{"compound": "amorphous InGaZnO4", "system": "reaction Zn-O + H2 → Zn-H + H-O of one molecule with one Zn-O bond, at one 2.05 Å bond picked as typical, with the attacked Zn bonded to 5 O, and the leaving O to 2 In and 2 Zn at angles of 94°, 101° and 118° to the bond", "method": "transition-state theory on r²SCAN+rVV10", "remark": "not checked against measurements; a learned potential made the glass; the search is unsure in glasses with a metal; reducing the cations instead may be far more favourable; rough, as the saddle's unstable mode wasn't resolved; no tunnelling or back reaction", "log10 of the rate constant in s⁻¹ (once the molecule is beside the bond, 400 °C)": 9.6, "log10 of the rate per bond in s⁻¹ (in equilibrium with the gas at 1 bar, 400 °C)": -6.7, "log10 of the rate constant in s⁻¹ (once the molecule is beside the bond, 900 °C)": 10.9, "log10 of the rate per bond in s⁻¹ (in equilibrium with the gas at 1 bar, 900 °C)": -1.1}